{"compound": "FeIr2Rh", "space_group": "I-4m2", "system": "(100) surface, 3.8 Å film", "method": "optB88-vdW", "work function [eV]": 4.6}
{"compound": "Fe3Pt2Ni3", "space_group": "P4mm", "system": "Ga substituting for Fe (next to 6 Fe, 2 Ni and 4 Pt), 1 in 12", "method": "MACE-MPA-0 (machine-learned potential)", "substitution energy [eV]": -0.6}
{"compound": "LuTeH", "space_group": "P-6m2, No. 187", "method": "SCAN+rVV10", "remark": "doubtful: it includes the strain energy of another functional's geometry", "energy of formation [eV per atom]": -1.2}
{"compound": "LaZnPO", "space_group": "P4/nmm, No. 129", "experimental value": "band gap 1.5 eV (approximate)", "method": "r2SCAN+rVV10", "calculated band gap [eV]": 0.9}
{"compound": "ordered Hf0.5Zr0.5SnSe4", "system": "2D sheet", "method": "r2SCAN meta-GGA", "energy of mixing from ZrSnSe4 and HfSnSe4 as such sheets [meV/atom]": 0.160}
{"compound": "Sr2NiGe", "space_group": "R3m", "system": "(11-20) surface, 4.2 Å film", "method": "GGA-PBEsol", "density of states within about 0.2 eV of the Fermi level [states/eV per atom]": 1.124}
{"compound": "Sr3HfFe2O9", "space_group": "P-3m1, No. 164", "method": "r2SCAN meta-GGA", "lattice constant a [Å]": 5.545, "lattice constant c [Å]": 6.808, "density [g/cm³]": 6.385, "mean distance to the nearest neighbour [Å]": 2.087, "mean distance from Fe to its 6 nearest neighbours [Å]": 1.926}
{"compound": "UHg2", "space_group": "P6/mmm", "system": "(10-11) surface, 9.8 Å film", "method": "MS-B86bl", "density of states within about 0.2 eV of the Fermi level [states/eV per atom]": 1.809, "spin polarisation near the Fermi level [%]": 46.40, "largest spin moment on one atom [μB]": 1.830}
{"compound": "PBr5(010) surface", "space_group": "Pbcm, No. 57", "system": "8.8 Å thick film", "method": "GGA-PBEsol", "mean distance to the nearest neighbour [Å]": 2.319, "distance between the film's outermost nuclei [Å]": 7.590, "shortest distance between two atoms [Å]": 2.188}
{"compound": "YZr2Cu9", "space_group": "R-3m, No. 166", "system": "neutral Y-on-Zr antisite (Y_Zr), 36-atom supercell", "method": "HSE06 hybrid DFT", "density of states within about 0.4 eV of the Fermi level [states/eV per atom]": 0.526}
{"compound": "Au5Ag4", "space_group": "I4/mmm, No. 139", "method": "r2SCAN meta-GGA", "lattice constant a [Å]": 8.755, "lattice constant c [Å]": 4.083}
{"compound": "LaRhPdGa2", "space_group": "P4/nmm, No. 129", "method": "HSE06 hybrid DFT", "calculated band gap [eV]": 0.0}
{"compound": "Au3Sb2", "space_group": "P2_1/c, No. 14", "system": "neutral Sb self-interstitial (Sb_i), 30-atom supercell", "method": "WC", "remark": "doubtful: the cell, or its vacuum, may be too small for this result", "density of states within about 0.4 eV of the Fermi level [states/eV per atom]": 0.403}
{"compound": "BaMnP2Se8(11-20) surface", "space_group": "P-3, No. 147", "system": "9.1 Å thick film", "method": "HSE12s", "net moment [μB per atom]": 0.2}
{"compound": "HfAuAg", "space_group": "P4/mmm", "system": "(110) surface, 7.5 Å film", "method": "SOGGA", "remark": "doubtful: it includes the strain energy of another functional's geometry", "surface energy [J/m²]": 1.5}
{"compound": "Ir3Se2Te4(110) surface", "space_group": "C2/m, No. 12", "system": "11.6 Å thick film", "method": "GGA-PBEsol", "density of states within about 0.2 eV of the Fermi level [states/eV per atom]": 0.405}